{"formula": "Ca2MgAu6", "sg": "P-3m1, trigonal", "xc": "r²SCAN", "absorption cross section per particle volume (C_abs/V) for a small sphere immersed in water, 400 to 700 nm [μm²/μm³]": 31, "absorption cross section per particle volume (C_abs/V) for a small sphere immersed in water, 700 to 1350 nm [μm²/μm³]": 3.9}